First-principles data

PET-OMat-S (machine-learned potential) gives ordered Sn₀.₂₅Ge₀.₇₅O₂ [#148] a V/N of 9.6 Å3/atom.

PBEsol gives HfCoNiSi₃ [#160] a DOS within ~0.2 eV of EF of 0.351 states/eV per atom.

vdW-DF-cx gives Nb₄MoN₅ [#38] a V/N of 10.6 Å3/atom.

LDA predicts that ordered Sn₀.₂₅Ge₀.₇₅Se [#6] has a lowest zone-centre optic mode frequency (negative when imaginary) of 34.78 cm^-1.

r2SCAN-L gives K₂TeCl₄I₂ [#87] a V/N of 33.8 Å3/atom.

optB86b-vdW predicts that HfSn₂S₆ [#148] (at p = 1.5 GPa) has a V/N of 22.0 Å3/atom.

CHGNet 0.3.0 (machine-learned potential) gives Zr5Ru3 [P4/mmm] (-0.75% uniaxial strain along [110]) (remark: without LO-TO splitting) a highest Γ-point phonon frequency of 171 cm^-1.

HISS predicts that TlBiSe₂ [#160] has a calculated Eg (direct) of 0.944 eV.